We ran LDA on AsCaGeRu2 (100) (I4mm, tetragonal) (8.4 Å film) and found that its average DOS within approximately ±0.2 eV of the Fermi level is 0.841 states/eV per atom.

We ran optB88-vdW on GeRh2SiZn4 (11-20) (P-6m2, hexagonal) (8.1 Å film) (remark: doubtful: the cells may differ in a second way, such as a distortion that only some of them made, so their differences needn't come from the stated change) and found that its average DOS within approximately ±0.2 eV of the Fermi level is 0.278 states/eV per atom.

When In4Rh (001) (P4/mmm, tetragonal) (6.0 Å film) is calculated with r2SCAN+rVV10, the average DOS within approximately ±0.2 eV of the Fermi level is 0.881 states/eV per atom.

We ran HSE06 on a (100) thin film of RuZn3 (about 7 Å thick, with Cd for the outermost Zn) and found that its average DOS within approximately ±0.2 eV of the Fermi level is 0.207 states/eV per atom, its spin polarisation near the Fermi level is 2.05 % and its largest on-site spin moment is 1.000 Bohr magnetons.